Calculated properties

## Sn2GeSeTe2 [P3m1], (11-20) surface, 8.7 Å film
r²SCAN results
remark: doubtful: it includes the strain energy of another functional's geometry
surface energy: 0.2 J/m2

## LiPd2Cu [Fm-3m], (110) surface, 6.4 Å film
GGA-PBE results
surface energy: 1.2 J/m2

## Al$_2$GaAs$_3$(010) [Imm2], 12.2 Å slab
MACE-MPA-0 (machine-learned potential) results
surface energy: 0.7 J/m2

## SrGa$_2$Al$_2$(010) [C2/m], 8.8 Å slab
GGA-PBE results
remark: doubtful: it includes the strain energy of another functional's geometry
surface energy: 0.7 J/m2

## ordered Cd$_{0.5}$Zn$_{0.5}$S(11$\bar{2}$0) [R3m], 8.0 Å slab
GGA-PBE results
surface energy: 0.3 J/m2

## lautite (CuAsS) [Pnma], (100) surface, 5.6 Å film
MACE-MPA-0 (machine-learned potential) results
surface energy: 0.3 J/m2

## GaSc2N3 [P-3m1], (10-10) surface, 8.2 Å film
GGA-PBE results
surface energy: 2.6 J/m2

## CaCrO4 [I41/amd], (110) surface, 7.8 Å film
GGA-PBE results
remark: doubtful
surface energy: 0.4 J/m2

## SrSiN$_2$(010) [P2$_1$/c], 7.3 Å slab
PET-OMat-S+D3(BJ) (machine-learned potential) results
surface energy: 1.8 J/m2

## ThCr2Si2-type SrCo$_2$P$_2$(101), 10.6 Å slab
DFT-LDA results
remark: doubtful: it includes the strain energy of another functional's geometry
surface energy: 1.4 J/m2

## karrooite (MgTi$_2$O$_5$) [Cmcm], (001) surface, 5.1 Å slab
PET-OMat-S+D3(BJ) (machine-learned potential) results
surface energy: 1.5 J/m2

## MgPbO$_2$(100) [P4/nmm], 8.0 Å slab
GGA-PBE results
surface energy: 0.7 J/m2

## MgCdSe2 [R3m], (11-20) surface, 6.5 Å film
GGA-PBE results
surface energy: 0.4 J/m2

## B2 CoFe(110), 7.9 Å slab
GGA-PBEsol results
surface energy: 2.7 J/m2

## Fe$_3$Ni(010) [Cmmm], 7.8 Å slab
optB86b-vdW results
remark: doubtful: it includes the strain energy of another functional's geometry
surface energy: 2.6 J/m2

## InBPAs(11$\bar{2}$0) [P3m1], 5.6 Å slab
PET-MAD-S 1.6 (machine-learned potential) results
surface energy: 0.5 J/m2

## ordered Sn$_{0.5}$Ge$_{0.5}$O$_2$(110) [I4$_1$md], 6.9 Å slab
GGA-PBE results
remark: doubtful: it includes the strain energy of another functional's geometry
surface energy: 0.8 J/m2

## W$_3$GeSi$_5$(010) [Fmm2], 20.7 Å slab
PET-OMat-S (machine-learned potential) results
surface energy: 2.0 J/m2

## 2H delafossite CuAlO$_2$(11$\bar{2}$0), 5.7 Å slab
WC results
remark: doubtful: it includes the strain energy of another functional's geometry
surface energy: 1.7 J/m2

## Ge$_2$N$_2$O(010) [Cmc2$_1$], 5.8 Å slab
PBE+D3 results
remark: doubtful: it includes the strain energy of another functional's geometry
surface energy: 1.6 J/m2

## ZrCoNiSi$_2$(100) [I$\bar{4}$m2], 7.4 Å slab
DFT-LDA results
remark: doubtful: it includes the strain energy of another functional's geometry
surface energy: 2.8 J/m2

## PtCu$_3$(010) [C2/m], 6.8 Å slab
GGA-PBEsol results
surface energy: 2.0 J/m2

## ordered In$_{0.75}$Ga$_{0.25}$Te(010) [P$\bar{1}$], 7.0 Å slab
GGA-PBEsol results
surface energy: 0.5 J/m2

## MoRuN$_2$(11$\bar{2}$0) [P6$_3$/mmc], 4.3 Å slab
GGA-PBE results
surface energy: 1.8 J/m2